DFT results

Calculations on KPbFe2Cl8 [P1] with r2SCAN+U+rVV10 yield a hole effective mass along the a axis of 21 m0.
With r2SCAN+rVV10, we obtain for Hg2TlF [Pmmn] a m_h* (∥ c) of 0.38 m0, a hole effective mass along the a axis of 0.51 m0 and a hole effective mass along the b axis of 2.4 m0.
Calculations on HgFeO3 [P21/m] with r2SCAN+U+rVV10 yield a hole effective mass along the b axis of 0.48 m0, a m* of holes at 2° from the a-axis of 3.3 m0 and a m_h* (2° from c*) of 5.6 m0.
Calculations on SrLaAgS3 [Pnma] with r2SCAN+rVV10 yield a hole effective mass along the b axis of 0.50 m0, a hole effective mass along the a axis of 6.4 m0 and a m_h* (∥ c) of 7.0 m0.
With r2SCAN+rVV10, we obtain for SbSeI [P21/m] a hole effective mass along a direction 3° from [101] of 0.72 m0, a hole effective mass along the b axis of 1.1 m0 and a hole effective mass along a direction 7° from [10−1] of 2.2 m0.
With r2SCAN, we obtain for Mg2TcN3 [P-1] a valence-band hole effective mass at an angle of 16° to the reciprocal axis a* of 1.3 m0, a hole effective mass at 8° from the c axis of 2.2 m0 and a hole effective mass m_h* at 8° from the b* axis of 6.8 m0.
With r2SCAN+rVV10, we obtain for Ba3ScAs3 [P21/c] a m* of holes at 3° from the a-axis of 2.6 m0, a hole effective mass along the b axis of 2.7 m0 and a m_h* (3° from c*) of 9.1 m0.
Calculations on Li6NI2F [Pmmn] with r2SCAN yield a m_h* (∥ c) of 2.5 m0, a hole effective mass along the a axis of 5.2 m0 and a hole effective mass along the b axis of 9.3 m0.
With r2SCAN, we obtain for K3ErSi2O7 [P63/mcm] an in-plane (ab) hole effective mass of 1.6 m0 and a m_h* (∥ c) of 9.4 m0.
Calculations on Cs2ReI2Cl4 [I4/mmm] with r2SCAN+rVV10 yield an in-plane (ab) hole effective mass of 2.8 m0 and a m_h* (∥ c) of 3.4 m0.
With r2SCAN+rVV10, we obtain for K2InAsCl6 [R3] an in-plane (ab) hole effective mass of 0.19 m0 and a m_h* (∥ c) of 0.22 m0.
With r2SCAN, we obtain for LiPdIO6 [P-31c] an in-plane (ab) hole effective mass of 4.9 m0 and a m_h* (∥ c) of 2.4 m0.
With r2SCAN+rVV10, we obtain for RbPa2SbS8 [Cm] a hole effective mass along the b axis of 0.23 m0.
With r2SCAN+U, we obtain for Rb3VOF5 [I4mm] an in-plane (ab) hole effective mass of 25 m0.
With r2SCAN+rVV10, we obtain for RbCdAs [P63/mmc] an in-plane (ab) hole effective mass of 0.27 m0 and a m_h* (∥ c) of 4.7 m0.
Calculations on SrCa2SnTe4 [P2/m] with r2SCAN+rVV10 yield a hole effective mass along a direction 14° from [101] of 0.55 m0, a hole effective mass along the b axis of 1.8 m0 and a hole effective mass along a direction 15° from [10−1] of 5.8 m0.